Simulation summary

Crystal; Symmetry; Case; Functional; Remark; Result
AuAg; Pmmn, no. 59; (010) surface, 12.1 Å thin film; PBE; -; density of states within about 0.2 eV of the Fermi level 0.318 states/eV per atom
MnCrGe2; Fm-3m, no. 225; (110) surface, 4.1 Å thin film; PBE; -; "density of states within about 0.2 eV of the Fermi level 0.597 states/eV per atom; spin polarisation near the Fermi level -10.98 %; largest spin moment on one atom 2.924 μB"
MnP-type rhodium germanide; -; (001) surface, 12.9 Å thin film; PBEsol; -; density of states within about 0.2 eV of the Fermi level 0.458 states/eV per atom
Ta2NbGe3Si3; C2, no. 5; (001) surface, 13.4 Å thin film; PBE; -; density of states within about 0.2 eV of the Fermi level 0.653 states/eV per atom
CsCl-type SiCo; -; -; WC; -; "density of states within about 0.2 eV of the Fermi level 0.879 states/eV per atom; mean Fermi velocity 2.528 10⁵ m/s; spin polarisation near the Fermi level -55.42 %; largest spin moment on one atom 0.535 μB"
TiNbO4; I-4m2, no. 119; -; PBE; -; "density of states within about 0.2 eV of the Fermi level 0.589 states/eV per atom; spin polarisation near the Fermi level 70.39 %; largest spin moment on one atom 0.351 μB"
ordered Ta0.25Nb0.75C; R-3m, no. 166; -; PBEsol; -; density of states within about 0.2 eV of the Fermi level 0.358 states/eV per atom
CdI2-type FeBr2; P-3m1; sheet, 5 layers; rev-vdW-DF2; -; "density of states within about 0.2 eV of the Fermi level 0.954 states/eV per atom; spin polarisation near the Fermi level -100 %; largest spin moment on one atom 3.452 μB"
LiTiO2; I41/amd, no. 141; (001) surface, 8.4 Å thin film; PBEsol; -; density of states within about 0.2 eV of the Fermi level 0.233 states/eV per atom
Ga3SbS4; I4/mmm, no. 139; (100) surface, 11.0 Å thin film; PBE; doubtful; density of states within about 0.2 eV of the Fermi level 0.373 states/eV per atom
gallium(II) selenide; P63/mmc, no. 194; (10-10) surface, 13.3 Å thin film; r²SCAN; -; density of states within about 0.2 eV of the Fermi level 0.340 states/eV per atom
Li9Al4; C2/m, no. 12; (001) surface, 15.5 Å thin film; PBE; -; density of states within about 0.2 eV of the Fermi level 0.270 states/eV per atom
MgAu; -; slab cut parallel to the (110) plane, thickness ~9 Å, Cd replacing the outermost Mg atoms; PBE; -; density of states within about 0.2 eV of the Fermi level 0.333 states/eV per atom
CoFe; P-6m2, no. 187; -; PBE; doubtful; "density of states within about 0.2 eV of the Fermi level 1.862 states/eV per atom; mean Fermi velocity 2.383 10⁵ m/s"
TaNbW2Si8; Cmm2, no. 35; (010) surface, 12.0 Å thin film; PBEsol; -; density of states within about 0.2 eV of the Fermi level 0.464 states/eV per atom
rock-salt hafnium mononitride; -; (001) surface, 11.3 Å thin film; PBE; -; density of states within about 0.2 eV of the Fermi level 0.323 states/eV per atom
niobium disulphide; I41/amd, no. 141; -; PBEsol; -; density of states within about 0.2 eV of the Fermi level 0.367 states/eV per atom
Ag2In; R-3m, no. 166; -; r²SCAN; -; "density of states within about 0.2 eV of the Fermi level 0.317 states/eV per atom; mean Fermi velocity 11.55 10⁵ m/s"
TaWMo; I4mm, no. 107; (100) surface, 7.9 Å thin film; r²SCAN+rVV10; -; density of states within about 0.2 eV of the Fermi level 1.014 states/eV per atom
Ti2CN; P4/mmm, no. 123; (110) surface, 10.6 Å thin film; PBEsol; -; density of states within about 0.2 eV of the Fermi level 0.316 states/eV per atom
L12 NiAu3; Pm-3m, no. 221; (111) surface, 9.1 Å thin film; PBEsol; doubtful; density of states within about 0.2 eV of the Fermi level 0.757 states/eV per atom
Ca2CuO2Br2; I4/mmm, no. 139; -; RPBE; -; density of states within about 0.2 eV of the Fermi level 0.127 states/eV per atom
rutile-type tungsten dioxide; -; (110) surface, 10.5 Å thin film; r²SCAN; -; density of states within about 0.2 eV of the Fermi level 0.353 states/eV per atom
AgCu2Sn; P21/m; -; revPBE; -; density of states within about 0.2 eV of the Fermi level 0.284 states/eV per atom
TiMn2Sn; Ama2, no. 40; (100) surface, 6.6 Å thin film; PBEsol; -; "density of states within about 0.2 eV of the Fermi level 1.085 states/eV per atom; spin polarisation near the Fermi level -11.60 %; largest spin moment on one atom 2.477 μB"
Co3Cu; I4/mmm, no. 139; (100) surface, 3.5 Å thin film; revPBE; -; "density of states within about 0.2 eV of the Fermi level 1.194 states/eV per atom; spin polarisation near the Fermi level -69.58 %; largest spin moment on one atom 1.793 μB"
AuIn; P4/mmm; -; revPBE; -; "density of states within about 0.2 eV of the Fermi level 0.308 states/eV per atom; mean Fermi velocity 11.58 10⁵ m/s"
Ta2WCN2; Amm2, no. 38; (010) surface, 17.5 Å thin film; r²SCAN; -; density of states within about 0.2 eV of the Fermi level 0.244 states/eV per atom
ordered Ta0.5Nb0.5N; Imm2, no. 44; (100) surface, 7.4 Å thin film; PBE; -; density of states within about 0.2 eV of the Fermi level 0.517 states/eV per atom
LaRhSi3; I4mm, no. 107; (100) surface, 8.6 Å thin film; r²SCAN+rVV10; -; density of states within about 0.2 eV of the Fermi level 0.429 states/eV per atom
Fe2RhCo; Cmcm, no. 63; (001) surface, 8.3 Å thin film; LDA (VWN); -; "density of states within about 0.2 eV of the Fermi level 0.844 states/eV per atom; spin polarisation near the Fermi level -60.80 %; largest spin moment on one atom 2.998 μB"
B20 MnSi; P213; (001) surface, 4.5 Å film; r²SCAN; -; "density of states within about 0.2 eV of the Fermi level 0.437 states/eV per atom; spin polarisation near the Fermi level -16.30 %; largest spin moment on one atom 3.206 μB"